First-principles data

At the hybrid DFT (HSE06) level, AuCdGaY (space group F-43m) (remark: without LO-TO splitting) shows a highest zone-center phonon of 167 cm⁻¹.